{"formula": "Y2Mn2O5", "sg": "Cmcm, no. 63", "xc": "r2SCAN+U", "calculated density [g/cm^3]": 5.37, "energy relative to competing phases [meV per atom]": 90}
{"formula": "NbBi2Sb", "sg": "P1, no. 1", "xc": "r2SCAN+rVV10", "calculated density [g/cm^3]": 9.20, "energy relative to competing phases [meV per atom]": 89, "cohesive energy of the solid [eV/atom]": 3.76, "DOS at the Fermi level [per eV per atom]": 0.38}